Calculated properties

| Crystal | System | Functional | Remark | Result |
|---|---|---|---|---|
| clean W(110) | reaction Mo(CO)6 → Mo(CO)5* + CO* at a full inhibitor layer of 1,3-dimethylimidazol-2-ylidene (bound by IMe → C5H7N2* + ½ H2; 3.4 per nm²), 1.48 nm² cell | optB88-vdW//r2SCAN+rVV10 | not checked against measurements; other bonds change too | reaction energy from the separated reactants to the adsorbed products -2.54 eV |
| surface dissociation step CH3CHCHC* + * → CH3CCHC* + H* on Al/Ir-terminated IrAl(110) | - | RPBE//rev-vdW-DF2 | not checked against measurements | reaction energy for separately adsorbed reactants and products -0.07 eV |
| Ti(0001) at a terrace loading of 0.8 F/nm² | etch step *Ti + *F → TiF(g) (the Ti is an adatom, and takes F from the terrace), 1.19 nm² cell | rev-vdW-DF2//r2SCAN+rVV10 | not checked against measurements; its electronic state is in doubt; r2SCAN+rVV10's magnetism here may be an artefact; the open-shell product is less sure | reaction energy with the separated products as the final state 4.79 eV; desorption energy of the gaseous reaction product 4.50 eV |
| the reaction Al(CH3)2F* → Al(CH3)F* + CH3* on Mo(111) | - | RPBE//rev-vdW-DF2 | this method puts whole depositions too far uphill | reaction energy for separately adsorbed reactants and products 0.18 eV |
| otherwise H-covered Si(110) | reaction CH3* + H* → CH4(g) (recombinative desorption) at two top atoms that surface each other across a trough (Si-CH3 and Si-H), 1.25 nm² cell | rev-vdW-DF2//r2SCAN+rVV10 | not checked against measurements | energy change of reaction, final state = separated products 1.95 eV; reaction energy, final state = products on the surface before desorption 1.84 eV; energy cost of desorbing the gaseous product from the surface 0.10 eV |
| CH2CNH* → CHCNH* + H* on Rh(111) | - | rev-vdW-DF2 | not checked against measurements | reaction energy for separately adsorbed reactants and products 0.16 eV |
| clean C54-TiSi2(001) surface | reaction HfCl4 → HfCl3* + Cl* at a full inhibitor layer of (dimethylamino)trimethylsilane (bound by SiMe3(NMe2) → SiC3H9* + C2H6N*; 1.3 per nm²), 1.57 nm² cell | rev-vdW-DF2//r2SCAN+rVV10 | not checked against measurements; the inhibitors move aside, over an unknown barrier; the slab has a lower form | reaction energy from the separated reactants to the adsorbed products -2.34 eV |
| CH3N(CH3)CHC(CH2)O* + O* → CH3N(CH2)CHC(CH2)O* + OH* on Cu(111) | - | rev-vdW-DF2 | not checked against measurements | reaction energy for separately adsorbed reactants and products -0.10 eV |
| scission of surface-bound Co(CH2CHCH)(CO)3 into surface-bound Co(CO)3 and CH2CHCH on the Co/Si termination of CoSi(100) | - | rev-vdW-DF2 | this method puts whole depositions too far uphill | reaction energy for separately adsorbed reactants and products -0.88 eV |
| MoOCl3* → MoCl3* + O* on the Mo/Si-terminated (110) surface of tetragonal MoSi2 | - | RPBE//rev-vdW-DF2 | this method puts whole depositions too far uphill | reaction energy for separately adsorbed reactants and products 0.25 eV |
| the reaction SiO* → O* + Si* on Ni/Si-terminated NiSi(111) | - | optB88-vdW//rev-vdW-DF2 | not checked against measurements | reaction energy for separately adsorbed reactants and products -0.21 eV |
| dried amorphous SiO2, with strained, exposed Si and 1.4 free OH per nm² | reaction SiMe3(NMe2) → SiMe3* + NMe2* (opening one of the surface's Si-O bonds; SiMe3(NMe2) = (dimethylamino)trimethylsilane), 1.45 nm² cell | ωB97M-V//r2SCAN+rVV10 with a CCSD(T) cluster correction | not checked against measurements; one patch of a glass that a learned potential made; the slab has a lower form | reaction energy from the separated reactants to the adsorbed products -3.65 eV |
| clean Ru(0001) | reaction HfCp(NMe2)3 → Hf(C5H5)(NMe2)2* + NMe2* (HfCp(NMe2)3 = (cyclopentadienyl)tris(dimethylamido)hafnium) at a full inhibitor layer of trimethylamine (bound by NMe3 → C3H8N* + ½ H2; 3.2 per nm²), 1.57 nm² cell | r2SCAN+rVV10 | not checked against measurements; a product has no bond to the surface, and might desorb; other bonds change too; the inhibitors move aside, over an unknown barrier | reaction energy from the separated reactants to the adsorbed products 0.79 eV |
| scission of surface-bound Al(CH2CHCH2)Cl into surface-bound AlCl and CH2CHCH2 on the Al/Ni termination of NiAl(110) | - | r2SCAN+rVV10//rev-vdW-DF2 | this method puts whole depositions too far uphill | reaction energy for separately adsorbed reactants and products 0.13 eV |
| the reaction Hf(N(CH3)2)(NH2)* → Hf(HN(CH3)2)(NH)* on Hf/N-terminated HfN(100) | - | r2SCAN+rVV10//rev-vdW-DF2 | this method puts whole depositions too far uphill; the program warned about an electronic state | reaction energy for separately adsorbed reactants and products 1.27 eV |
| bare TiN(100) | reaction Mo(NtBu)2(NMe2)2 → Mo(NtBu)2(NMe2)* + NMe2* (Mo(NtBu)2(NMe2)2 = bis(tert-butylimido)bis(dimethylamido)molybdenum) at a full inhibitor layer of bis(dimethylamino)dimethylsilane (bound by SiMe2(NMe2)2 → SiC4H12N* + C2H6N*; 1.1 per nm²), 1.78 nm² cell | optB88-vdW//r2SCAN+rVV10 | not checked against measurements; a product has no bond to the surface, and might desorb | reaction energy from the separated reactants to the adsorbed products -0.27 eV |
| Na2Si2O5 (amorphous) | reaction Na-O + H2O → Na-OH + H-O of one molecule with one Na-O bond, at one 2.33 Å bond picked as typical, with the attacked Na bonded to 5 O, and the leaving O to 1 Si and 3 Na at angles of 94°, 101° and 113° to the bond | PBE0-D3(BJ) on r2SCAN+rVV10 geometries | the same calculation in r2SCAN+rVV10 missed its lab check on reaction energies; a learned potential made the glass; other bonds change too; the search is unsure in glasses with a metal; the attacked bond doesn't fully break | overall reaction energy from the free gas molecule and guest-free glass to the product (negative if downhill) 0.50 eV |
| a-Al2O3 (7.2 OH/nm²) | reaction O-H* + Mo(NtBu)2(NMe2)2 → O-Mo(NtBu)2(NMe2)* + HNMe2 (Mo(NtBu)2(NMe2)2 = bis(tert-butylimido)bis(dimethylamido)molybdenum) at a full inhibitor layer of acetylacetone (enol) (bound by Hacac + OH* → C5H7O2* + H2O; 3.6 per nm²), less one molecule per cell,, 1.11 nm² cell | r2SCAN+rVV10 | not checked against measurements; one patch of a glass that a learned potential made; the slab has a lower form | reaction energy from the separated reactants to the adsorbed products 0.37 eV; reaction energy from the separated reactants to the separated products 0.51 eV |
| porous organosilicate glass (SiCOH) with a CH3:Si ratio of 2:3 (Si27C18O45H54 model) | reaction Si-O + HF → Si-F + H-O of one molecule with one Si-O bond, at one 1.63 Å bond picked as typical, with the attacked Si bonded to 3 O and 1 C, and the leaving O to 2 Si at an angle of 133° to the bond | r2SCAN on r2SCAN+rVV10 geometries | the same calculation in r2SCAN+rVV10 missed its lab check on reaction energies; the glass is a bond-switching model | overall reaction energy from the free gas molecule and guest-free glass to the product (negative if downhill) -0.26 eV |
| reaction Ti(C2H4)CpCl2* → TiCpCl2* + C2H4* on Al-terminated γ-TiAl(110) | - | r2SCAN+rVV10//rev-vdW-DF2 | this method puts whole depositions too far uphill; the energy of spin polarization is rev-vdW-DF2's; the slab's lower magnetic state isn't used | reaction energy for separately adsorbed reactants and products -0.57 eV |
| Ti–Br bond scission of TiBr* to Ti* + Br* over the Al termination of Al3Ti(110) | - | r2SCAN+rVV10//rev-vdW-DF2 | this method puts whole depositions too far uphill; the program warned about an electronic state | reaction energy for separately adsorbed reactants and products 0.97 eV |
| amorphous Si3N4 with 4.3 NH2 and 4.3 NH per nm² | etch step (*N)2(*NH)SiF + HF(g) → (*N)2SiF2 + *NH2 (HF breaking the Si-N back bond (to *NH)), at the Si that starts bonded to F at 1.61, N at 1.70, N at 1.78 and N at 1.82 Å, whose 1.70 Å bond breaks, 1.16 nm² cell | HSE06-D3(BJ)//r2SCAN+rVV10 | not checked against measurements; one patch of a glass that a learned potential made; one site of one small amorphous model; other bonds change too; the surface is metastable, as it has a lower form | product energy relative to the separated reactants at the best site found 1.23 eV |
| clean Co(0001) | reaction [C2H3O2]* + HfCl4 → Cl* + [C2H3O2]HfCl3* at a full inhibitor layer of acetic acid (bound by AcOH → C2H3O2* + ½ H2; 6.8 per nm²), less one molecule per cell,, 1.47 nm² cell | r2SCAN+rVV10 | not checked against measurements | reaction energy from the separated reactants to the adsorbed products -2.06 eV |
| bond scission of adsorbed CHCHC that gives CHC* and CH* on the Si-terminated (111) surface of NiSi2 | - | rev-vdW-DF2 | not checked against measurements | reaction energy for separately adsorbed reactants and products 1.53 eV |
| the reaction TaH2* + H* → TaH* + H2* on Si-terminated TaSi2(10-12) | - | RPBE//rev-vdW-DF2 | this method puts whole depositions too far uphill; the surface itself rearranges | reaction energy for separately adsorbed reactants and products 0.65 eV |
| formation of CH3CH(CH3)CH3* and TaF4* from Ta(CH3CH(CH2)CH3)F4* and H* on the Al termination of Al3Ta(110) | - | r2SCAN+rVV10//rev-vdW-DF2 | this method puts whole depositions too far uphill | reaction energy for separately adsorbed reactants and products -0.62 eV |
| the reaction ZrI3* → ZrI2* + I* on Si-terminated ZrSi2(021) (axes c < a < b) | - | rev-vdW-DF2 | this method puts whole depositions too far uphill | reaction energy for separately adsorbed reactants and products -0.17 eV |
| Si2N2O (amorphous) | reaction Si-N + H2O → Si-OH + H-N of one molecule with one Si-N bond, mean over 3 typical bonds | r2SCAN on r2SCAN+rVV10 geometries | the same calculation in r2SCAN+rVV10 missed its lab check on reaction energies; a learned potential made the glass; at some sites the attacked bond doesn't fully break | overall reaction energy from the free gas molecule and guest-free glass to the product (negative if downhill) 1.07 eV |
| a-HfO2 (6.7 OH/nm²) | reaction O-H* + HfCp2Cl2 → O-Hf(C5H5)Cl2* + CpH (HfCp2Cl2 = dichlorobis(cyclopentadienyl)hafnium) at a full inhibitor layer of (dimethylamino)trimethylsilane (bound by SiMe3(NMe2) + H* → SiC3H9* + C2H7N; 2.5 per nm²), less one molecule per cell,, 1.19 nm² cell | r2SCAN+rVV10 | not checked against measurements; one patch of a glass that a learned potential made; other bonds change too | reaction energy from the separated reactants to the adsorbed products 0.00 eV; reaction energy from the separated reactants to the separated products -0.34 eV |
| splitting of surface-bound MoO(NH)Cl into surface-bound MoO(NH) and one chlorine adatom on the (001) face of beta-Mo2N terminated by molybdenum and nitrogen | - | optB88-vdW//rev-vdW-DF2 | this method puts whole depositions too far uphill | reaction energy for separately adsorbed reactants and products -0.43 eV |
| dissociation of Ta(NH2)I* into Ta(NH2)* and I* on N-terminated ε-TaN(10-11) | - | rev-vdW-DF2 | this method puts whole depositions too far uphill | reaction energy for separately adsorbed reactants and products 0.00 eV |
| OSG (SiCOH) with one methyl group per Si atom (modeled as Si22C22O33H66) | reaction Si-CH3 + NH3 → Si-NH2 + CH4 of one molecule with one Si-CH3 bond, at one 1.84 Å bond picked for a low transition state, with the attacked Si bonded to 3 O and 1 C, and the leaving C to 3 H and 1 Si at angles of 111°, 111° and 112° to the bond | rev-vdW-DF2 on r2SCAN+rVV10 geometries | the same calculation in r2SCAN+rVV10 missed its lab check on reaction energies; the glass is a bond-switching model | energy of reaction (referenced to the free gas and pristine glass, with the byproduct desorbed to the gas phase, negative when favorable) -0.71 eV |